Task: estimate the r2SCAN result for Li2BaAgCuSe3 in Cmcm.
Answer: volumetric mass density 5.09 g/cm^3 and atomisation energy per atom 3.59 eV per atom